First-principles data

halfway point between AbBcBbA BcCaCcB and AbBcBbA CaAbAaC stacking in a parallel bilayer of WSi₂N₄, under a normal load of 8 GPa, stacking sequence read from the bottom, uppercase = anion
functional: rev-vdW-DF2
remark: not checked against measurements
energy (enthalpy) relative to AbBcBbA BcCaCcB stacking: 38.83 meV per unit cell
vertical separation between the closest atomic planes of neighboring layers: 2.648 angstrom